Relaxed structures from a DFT study of an adlayer of dmap on Al/Cu-terminated η2-CuAl(001) (axes b < c < a)

They can include metastable forms and reference structures, such as a clean host or a free molecule. Learned potentials proposed many of the starting structures, and made any amorphous part.

A slab (Al72C30Cu66H72N6O6), relaxed in rev-vdW-DF2 with the first 96 atoms held:
252
Lattice="12.7364 0 0 -3.9308 11.6078 0 0 0 32.5" pbc="T T F"
Al 2.988 1.012 6
Al 9.356 1.012 6
Cu 0.957 2.48 6.026
Cu 7.325 2.48 6.026
Al 1.677 4.881 6
Al 8.045 4.881 6
Cu -0.354 6.35 6.026
Cu 6.015 6.35 6.026
Al 0.367 8.75 6
Al 6.735 8.75 6
Cu -1.664 10.219 6.026
Cu 4.704 10.219 6.026
Al 0.236 0.08 6.053
Al 6.604 0.08 6.053
Al -1.074 3.949 6.053
Al 5.294 3.949 6.053
Al -2.385 7.819 6.053
Al 3.984 7.819 6.053
Cu 3.058 3.192 7.314
Cu 9.426 3.192 7.314
Cu 1.748 7.061 7.314
Cu 8.116 7.061 7.314
Cu 0.438 10.931 7.314
Cu 6.806 10.931 7.314
Cu 5.284 1.789 7.399
Cu 11.652 1.789 7.399
Cu 3.973 5.659 7.399
Cu 10.341 5.659 7.399
Cu 2.663 9.528 7.399
Cu 9.031 9.528 7.399
Al 0.909 2.464 8.638
Al 7.277 2.464 8.638
Al -0.401 6.334 8.638
Al 5.967 6.334 8.638
Al -1.711 10.203 8.638
Al 4.657 10.203 8.638
Al 3.487 1.181 8.86
Al 9.855 1.181 8.86
Al 2.177 5.05 8.86
Al 8.545 5.05 8.86
Al 0.866 8.919 8.86
Al 7.235 8.919 8.86
Al 4.754 3.767 9.083
Al 11.123 3.767 9.083
Al 3.444 7.636 9.083
Al 9.812 7.636 9.083
Al 2.134 11.505 9.083
Al 8.502 11.505 9.083
Cu 1.69 0.572 10.321
Cu 8.059 0.572 10.321
Cu 0.38 4.442 10.321
Cu 6.748 4.442 10.321
Cu -0.93 8.311 10.321
Cu 5.438 8.311 10.321
Cu 2.605 3.039 10.406
Cu 8.974 3.039 10.406
Cu 1.295 6.908 10.406
Cu 7.663 6.908 10.406
Cu -0.015 10.777 10.406
Cu 6.353 10.777 10.406
Al 3.986 1.35 11.72
Al 10.354 1.35 11.72
Al 0.37 2.282 11.668
Al 6.738 2.282 11.668
Cu 4.707 3.75 11.694
Cu 11.075 3.75 11.694
Al 2.676 5.219 11.72
Al 9.044 5.219 11.72
Al -0.941 6.151 11.668
Al 5.427 6.151 11.668
Cu 3.397 7.62 11.694
Cu 9.765 7.62 11.694
Al 1.366 9.088 11.72
Al 7.734 9.088 11.72
Al -2.251 10.02 11.668
Al 4.117 10.02 11.668
Cu 2.086 11.489 11.694
Cu 8.455 11.489 11.694
Cu 1.75 0.593 12.982
Cu 8.119 0.593 12.982
Cu 0.44 4.462 12.982
Cu 6.808 4.462 12.982
Cu -0.87 8.331 12.982
Cu 5.498 8.331 12.982
Cu 2.666 3.059 13.067
Cu 9.034 3.059 13.067
Cu 1.355 6.928 13.067
Cu 7.723 6.928 13.067
Cu 0.045 10.798 13.067
Cu 6.413 10.798 13.067
Al 4.659 3.734 14.305
Al 11.028 3.734 14.305
Al 3.349 7.604 14.305
Al 9.717 7.604 14.305
Al 2.039 11.473 14.305
Al 8.407 11.473 14.305
Al 9.847 1.194 14.642
Al 0.87 2.5 14.624
Al 7.235 2.483 14.607
Al 2.196 5.045 14.631
Al 5.934 6.304 14.606
Al -1.696 10.187 14.63
Al 4.684 10.195 14.646
Al 3.454 1.177 14.694
Al 8.504 5.039 14.735
Al -0.39 6.293 14.698
Al 0.821 8.891 14.731
Al 7.208 8.897 14.692
Cu 9.199 9.559 16.018
Cu 1.232 0.425 16.123
Cu 7.553 0.377 16.077
Cu 11.78 1.848 16.08
Cu 5.401 1.905 16.07
Cu 10.497 5.616 16.143
Cu 4.126 5.691 16.086
Cu 2.806 9.589 16.057
Cu -1.424 8.11 16.249
Cu 4.944 8.136 16.186
Cu -0.224 4.231 16.313
Cu 6.215 4.289 16.261
Cu 9.664 0.925 17.026
Cu 1.911 4.992 17.02
Al 8.968 7.297 17.024
Al 2.558 7.351 17.013
Cu 3.311 1.17 17.148
Cu 7.044 8.913 17.134
Al 7.773 11.225 17.123
Al 1.32 11.273 17.13
Cu 8.367 4.876 17.203
Cu 0.65 8.908 17.209
Al 7.556 2.453 17.503
Al 10.244 3.288 17.504
Al 3.918 3.584 17.468
Al 1.243 2.568 17.552
Al 6.36 6.501 17.577
Al -1.452 10.352 17.617
Al 4.899 10.239 17.692
Al -0.059 6.465 17.758
O 7.172 1.812 19.095
O 0.976 2.412 19.287
O 6.239 6.767 19.32
O -1.961 10.251 19.277
H 5.935 4.502 19.444
O 4.764 10.32 19.43
N 3.88 3.994 19.541
H 2.435 5.574 19.489
H 4.162 6.068 19.462
O 0.028 6.197 19.492
H 8.767 7.991 19.48
H 2.942 8.301 19.479
H 10.36 0.728 19.632
N 10.22 2.854 19.649
H 11.931 1.61 19.724
H -0.737 3.994 19.667
H 5.579 2.796 19.816
H 10.484 4.93 19.782
C 3.44 5.362 19.878
H 4.086 0.162 20.012
H 3.376 2.006 19.977
C 5.273 3.828 19.998
H 8.403 3.869 20.032
H -0.665 8.751 20.005
C 10.887 1.593 20.057
C 11 4.014 20.105
H 7.865 5.76 20.123
H 1.614 0.464 20.15
H 8.528 0.833 20.248
H 1.309 4.199 20.244
C 7.961 1.776 20.266
C 3.1 3.002 20.34
C 1.581 3.135 20.347
C 7.234 6.651 20.328
H 4.498 7.882 20.261
C 8.917 2.954 20.37
C 8.121 7.888 20.368
C 3.57 8.458 20.375
H 7.49 8.791 20.416
C -1.87 11.099 20.415
C 3.934 9.921 20.508
H 3.012 10.544 20.5
C -0.436 6.736 20.718
H 0.935 8.388 20.717
H -1.535 6.592 20.807
C -0.147 8.209 20.803
C -0.426 11.364 20.858
H 3.425 5.473 20.98
H 5.343 4.062 21.072
H 8.945 10.494 21.092
H 10.859 1.511 21.161
H 11.065 4.016 21.207
H 8.778 7.868 21.249
H 3.007 8.086 21.243
H 0.095 10.467 21.202
H 6.213 1.144 21.391
H 3.47 3.099 21.379
H 9.178 3.1 21.436
C 7.098 1.78 21.536
C -2.766 10.456 21.491
H 5.496 6.256 21.551
H -2.504 9.384 21.579
H 3.52 0.497 21.672
C 1.081 2.645 21.709
H 0.099 4.916 21.749
C 6.565 6.445 21.709
H -0.013 2.68 21.767
H 6.778 2.793 21.81
H -0.504 8.597 21.765
H 5.648 9.612 21.773
C 4.709 10.188 21.824
H 5 11.253 21.825
H 1.392 1.615 21.933
C 0.205 5.992 21.906
H 1.296 6.203 21.915
H 9.139 5.699 22.02
H 6.64 7.391 22.293
H 7.686 1.383 22.378
H 1.481 3.294 22.505
N 7.109 5.328 22.482
H 1.965 9.626 22.608
H 11.897 0.079 22.726
N -2.749 11.107 22.807
C 8.486 5.561 22.893
H 2.508 11.292 22.926
N 4.052 9.874 23.096
N -0.41 6.343 23.196
H 3.878 7.711 23.156
C 2.657 10.247 23.218
H 5.242 4.856 23.334
H -0.796 10.486 23.314
H -1.431 4.509 23.384
H 0.677 8.132 23.441
C 8.658 11.161 23.4
H 8.85 4.691 23.461
H 8.591 6.464 23.54
C 6.278 5.058 23.648
H 8.234 10.15 23.607
H 5.425 8.419 23.709
C 4.339 8.581 23.68
C -1.813 10.476 23.728
H -2.084 9.416 23.943
C -0.787 5.173 23.976
C 0.414 7.229 24.003
H 6.659 4.171 24.177
H 0.091 4.581 24.323
H 1.364 6.743 24.33
H 2.348 10.143 24.272
H 12.628 0.103 24.353
H 6.258 5.907 24.368
H 3.968 8.567 24.718
H -1.798 11.029 24.679
H -1.353 5.49 24.866
H -0.14 7.536 24.904

A slab (Al72C30Cu66H72N6O6), relaxed in rev-vdW-DF2 with the first 96 atoms held:
252
Lattice="12.7364 0 0 -3.9308 11.6078 0 0 0 32.5" pbc="T T F"
Al 2.988 1.012 6
Al 9.356 1.012 6
Cu 0.957 2.48 6.026
Cu 7.325 2.48 6.026
Al 1.677 4.881 6
Al 8.045 4.881 6
Cu -0.354 6.35 6.026
Cu 6.015 6.35 6.026
Al 0.367 8.75 6
Al 6.735 8.75 6
Cu -1.664 10.219 6.026
Cu 4.704 10.219 6.026
Al 0.236 0.08 6.053
Al 6.604 0.08 6.053
Al -1.074 3.949 6.053
Al 5.294 3.949 6.053
Al -2.385 7.819 6.053
Al 3.984 7.819 6.053
Cu 3.058 3.192 7.314
Cu 9.426 3.192 7.314
Cu 1.748 7.061 7.314
Cu 8.116 7.061 7.314
Cu 0.438 10.931 7.314
Cu 6.806 10.931 7.314
Cu 5.284 1.789 7.399
Cu 11.652 1.789 7.399
Cu 3.973 5.659 7.399
Cu 10.341 5.659 7.399
Cu 2.663 9.528 7.399
Cu 9.031 9.528 7.399
Al 0.909 2.464 8.638
Al 7.277 2.464 8.638
Al -0.401 6.334 8.638
Al 5.967 6.334 8.638
Al -1.711 10.203 8.638
Al 4.657 10.203 8.638
Al 3.487 1.181 8.86
Al 9.855 1.181 8.86
Al 2.177 5.05 8.86
Al 8.545 5.05 8.86
Al 0.866 8.919 8.86
Al 7.235 8.919 8.86
Al 4.754 3.767 9.083
Al 11.123 3.767 9.083
Al 3.444 7.636 9.083
Al 9.812 7.636 9.083
Al 2.134 11.505 9.083
Al 8.502 11.505 9.083
Cu 1.69 0.572 10.321
Cu 8.059 0.572 10.321
Cu 0.38 4.442 10.321
Cu 6.748 4.442 10.321
Cu -0.93 8.311 10.321
Cu 5.438 8.311 10.321
Cu 2.605 3.039 10.406
Cu 8.974 3.039 10.406
Cu 1.295 6.908 10.406
Cu 7.663 6.908 10.406
Cu -0.015 10.777 10.406
Cu 6.353 10.777 10.406
Al 3.986 1.35 11.72
Al 10.354 1.35 11.72
Al 0.37 2.282 11.668
Al 6.738 2.282 11.668
Cu 4.707 3.75 11.694
Cu 11.075 3.75 11.694
Al 2.676 5.219 11.72
Al 9.044 5.219 11.72
Al -0.941 6.151 11.668
Al 5.427 6.151 11.668
Cu 3.397 7.62 11.694
Cu 9.765 7.62 11.694
Al 1.366 9.088 11.72
Al 7.734 9.088 11.72
Al -2.251 10.02 11.668
Al 4.117 10.02 11.668
Cu 2.086 11.489 11.694
Cu 8.455 11.489 11.694
Cu 1.75 0.593 12.982
Cu 8.119 0.593 12.982
Cu 0.44 4.462 12.982
Cu 6.808 4.462 12.982
Cu -0.87 8.331 12.982
Cu 5.498 8.331 12.982
Cu 2.666 3.059 13.067
Cu 9.034 3.059 13.067
Cu 1.355 6.928 13.067
Cu 7.723 6.928 13.067
Cu 0.045 10.798 13.067
Cu 6.413 10.798 13.067
Al 4.659 3.734 14.305
Al 11.028 3.734 14.305
Al 3.349 7.604 14.305
Al 9.717 7.604 14.305
Al 2.039 11.473 14.305
Al 8.407 11.473 14.305
Al 9.851 1.194 14.636
Al 0.868 2.506 14.623
Al 7.236 2.484 14.61
Al 2.191 5.045 14.64
Al 5.936 6.301 14.61
Al -1.688 10.182 14.639
Al 4.673 10.197 14.63
Al 3.456 1.179 14.694
Al 8.501 5.039 14.741
Al -0.385 6.291 14.712
Al 0.82 8.889 14.727
Al 7.207 8.897 14.689
Cu 2.803 9.59 16.044
Cu 9.197 9.553 16.016
Cu 1.232 0.416 16.112
Cu 7.553 0.384 16.076
Cu 5.404 1.9 16.081
Cu 11.783 1.853 16.076
Cu 10.487 5.623 16.144
Cu 4.124 5.683 16.088
Cu 4.943 8.14 16.166
Cu -0.236 4.24 16.349
Cu 6.212 4.282 16.265
Cu -1.428 8.101 16.259
Cu 9.665 0.954 17.016
Cu 1.911 4.979 17.036
Al 2.555 7.348 16.993
Al 8.961 7.3 17.049
Cu 3.314 1.137 17.147
Cu 7.043 8.906 17.13
Al 7.762 11.223 17.107
Al 1.329 11.269 17.137
Cu 8.35 4.894 17.213
Cu 0.646 8.915 17.203
Al 1.246 2.543 17.542
Al 7.56 2.452 17.524
Al 10.242 3.315 17.489
Al 3.919 3.558 17.463
Al 6.324 6.502 17.582
Al -1.468 10.332 17.637
Al 4.91 10.258 17.642
Al -0.024 6.502 17.812
O 7.232 1.835 19.139
O 1.025 2.291 19.276
O 6.071 6.768 19.308
H 2.664 8.617 19.316
O -2.056 10.223 19.276
H 5.936 4.475 19.434
H 2.413 5.489 19.436
O 4.769 10.368 19.376
N 3.89 3.933 19.535
H 4.129 6.017 19.476
H 10.35 0.771 19.561
N 10.262 2.901 19.61
H -0.655 3.981 19.575
O 0.095 6.287 19.552
H 8.512 8.133 19.59
H 11.941 1.615 19.675
H 5.606 2.775 19.845
H 10.609 4.967 19.753
C 3.406 5.294 19.861
C 10.894 1.618 20
H 3.43 1.924 19.996
C 5.283 3.806 20.002
H 8.459 3.949 19.997
C 11.099 4.03 20.05
H 4.133 7.942 20.102
H -1.709 8.227 20.082
H 1.877 0.465 20.166
H 1.339 4.109 20.169
H 7.699 5.892 20.245
C 3.297 8.645 20.219
H 0.267 11.23 20.187
H 8.598 0.92 20.331
C 8.02 1.857 20.311
C 3.13 2.926 20.34
C 1.608 3.051 20.323
C 8.976 3.042 20.359
C 7.001 6.747 20.381
C 7.798 8.041 20.425
H 7.113 8.902 20.365
C 3.863 10.039 20.413
H 3.035 10.781 20.406
C -1.87 11.023 20.438
H -2.223 6.677 20.811
C -0.089 6.962 20.795
C -1.502 7.505 20.882
H 0.636 7.799 20.86
H 8.803 10.901 20.942
H 3.346 5.401 20.959
C -0.442 10.91 20.97
H 10.855 1.522 21.102
H 11.212 4.014 21.145
H 5.346 4.067 21.069
H 2.681 8.337 21.074
H -0.187 9.876 21.245
H 3.487 3.044 21.381
H 9.261 3.221 21.414
H 8.367 8.107 21.362
C -2.985 10.607 21.421
H 6.301 1.23 21.493
H 5.22 6.286 21.528
H -2.999 9.508 21.487
C 7.174 1.891 21.592
H 0.88 5.211 21.602
H 5.558 9.538 21.609
C 1.086 2.626 21.695
H -0.008 2.665 21.733
C 6.269 6.529 21.731
C 4.644 10.137 21.739
H 6.838 2.906 21.843
H -1.67 8.002 21.848
H -0.297 11.565 21.845
H 4.976 11.191 21.893
H 1.401 1.61 21.97
C 0.186 5.97 21.974
H 8.856 5.883 22.127
H -0.77 5.462 22.198
H 6.262 7.482 22.31
H 7.784 1.528 22.433
H 2.039 10.342 22.368
H 1.466 3.313 22.469
N 6.833 5.449 22.544
H 11.806 0.443 22.626
H 2.604 7.427 22.811
N -2.941 11.197 22.767
N 3.945 9.614 22.911
H 2.631 5.644 22.977
C 8.189 5.737 22.988
N 0.716 6.434 23.247
C 2.714 10.319 23.235
H 4.967 4.891 23.338
C 2.156 6.566 23.348
C 8.454 11.402 23.297
H 0.1 8.489 23.423
H -1.15 10.246 23.352
H 7.893 10.447 23.42
H 8.572 4.891 23.578
H 8.243 6.655 23.622
H 2.89 11.366 23.566
C 5.974 5.167 23.685
C -2.174 10.397 23.709
H 5.727 8.996 23.839
H -1.088 7.25 23.925
C -0.014 7.493 23.903
H -2.631 9.393 23.877
C 4.822 9.578 24.068
H 2.199 9.79 24.052
H 12.444 0.281 24.283
H 6.386 4.326 24.263
H 5.87 6.041 24.37
H 2.431 6.674 24.411
H 5.142 10.596 24.395
H -2.125 10.914 24.68
H 0.336 7.589 24.944
H 4.304 9.097 24.913

A slab (Al72Cu66), relaxed in rev-vdW-DF2 with the first 96 atoms held:
138
Lattice="12.7364 0 0 -3.9308 11.6078 0 0 0 32.5" pbc="T T F"
Al 2.988 1.012 6
Al 9.356 1.012 6
Cu 0.957 2.48 6.026
Cu 7.325 2.48 6.026
Al 1.677 4.881 6
Al 8.045 4.881 6
Cu -0.354 6.35 6.026
Cu 6.015 6.35 6.026
Al 0.367 8.75 6
Al 6.735 8.75 6
Cu -1.664 10.219 6.026
Cu 4.704 10.219 6.026
Al 0.236 0.08 6.053
Al 6.604 0.08 6.053
Al -1.074 3.949 6.053
Al 5.294 3.949 6.053
Al -2.385 7.819 6.053
Al 3.984 7.819 6.053
Cu 3.058 3.192 7.314
Cu 9.426 3.192 7.314
Cu 1.748 7.061 7.314
Cu 8.116 7.061 7.314
Cu 0.438 10.931 7.314
Cu 6.806 10.931 7.314
Cu 5.284 1.789 7.399
Cu 11.652 1.789 7.399
Cu 3.973 5.659 7.399
Cu 10.341 5.659 7.399
Cu 2.663 9.528 7.399
Cu 9.031 9.528 7.399
Al 0.909 2.464 8.638
Al 7.277 2.464 8.638
Al -0.401 6.334 8.638
Al 5.967 6.334 8.638
Al -1.711 10.203 8.638
Al 4.657 10.203 8.638
Al 3.487 1.181 8.86
Al 9.855 1.181 8.86
Al 2.177 5.05 8.86
Al 8.545 5.05 8.86
Al 0.866 8.919 8.86
Al 7.235 8.919 8.86
Al 4.754 3.767 9.083
Al 11.123 3.767 9.083
Al 3.444 7.636 9.083
Al 9.812 7.636 9.083
Al 2.134 11.505 9.083
Al 8.502 11.505 9.083
Cu 1.69 0.572 10.321
Cu 8.059 0.572 10.321
Cu 0.38 4.442 10.321
Cu 6.748 4.442 10.321
Cu -0.93 8.311 10.321
Cu 5.438 8.311 10.321
Cu 2.605 3.039 10.406
Cu 8.974 3.039 10.406
Cu 1.295 6.908 10.406
Cu 7.663 6.908 10.406
Cu -0.015 10.777 10.406
Cu 6.353 10.777 10.406
Al 3.986 1.35 11.72
Al 10.354 1.35 11.72
Al 0.37 2.282 11.668
Al 6.738 2.282 11.668
Cu 4.707 3.75 11.694
Cu 11.075 3.75 11.694
Al 2.676 5.219 11.72
Al 9.044 5.219 11.72
Al -0.941 6.151 11.668
Al 5.427 6.151 11.668
Cu 3.397 7.62 11.694
Cu 9.765 7.62 11.694
Al 1.366 9.088 11.72
Al 7.734 9.088 11.72
Al -2.251 10.02 11.668
Al 4.117 10.02 11.668
Cu 2.086 11.489 11.694
Cu 8.455 11.489 11.694
Cu 1.75 0.593 12.982
Cu 8.119 0.593 12.982
Cu 0.44 4.462 12.982
Cu 6.808 4.462 12.982
Cu -0.87 8.331 12.982
Cu 5.498 8.331 12.982
Cu 2.666 3.059 13.067
Cu 9.034 3.059 13.067
Cu 1.355 6.928 13.067
Cu 7.723 6.928 13.067
Cu 0.045 10.798 13.067
Cu 6.413 10.798 13.067
Al 4.659 3.734 14.305
Al 11.028 3.734 14.305
Al 3.349 7.604 14.305
Al 9.717 7.604 14.305
Al 2.039 11.473 14.305
Al 8.407 11.473 14.305
Al 0.853 2.443 14.549
Al 7.222 2.444 14.549
Al -0.457 6.313 14.549
Al 5.911 6.312 14.548
Al -1.767 10.182 14.549
Al 4.601 10.182 14.548
Al 3.426 1.16 14.776
Al 9.794 1.16 14.775
Al 2.115 5.029 14.776
Al 8.484 5.03 14.775
Al 0.805 8.899 14.775
Al 7.174 8.899 14.775
Cu 5.437 1.84 16.08
Cu 11.805 1.839 16.08
Cu 4.126 5.709 16.08
Cu 10.494 5.709 16.08
Cu 2.816 9.578 16.079
Cu 9.184 9.578 16.08
Cu 1.22 0.411 16.172
Cu 7.588 0.41 16.171
Cu -0.091 4.28 16.172
Cu 6.278 4.28 16.172
Cu -1.401 8.149 16.172
Cu 4.967 8.149 16.17
Al 3.989 3.505 17.157
Al 10.357 3.504 17.157
Al 2.678 7.374 17.156
Al 9.046 7.374 17.156
Al 1.368 11.243 17.156
Al 7.736 11.243 17.156
Cu 3.325 1.123 17.293
Cu 9.693 1.123 17.291
Al 1.328 2.603 17.321
Al 7.697 2.603 17.321
Cu 2.014 4.993 17.292
Cu 8.383 4.993 17.292
Al 0.018 6.473 17.322
Al 6.386 6.473 17.321
Cu 0.704 8.862 17.292
Cu 7.072 8.862 17.29
Al -1.293 10.342 17.322
Al 5.075 10.342 17.32
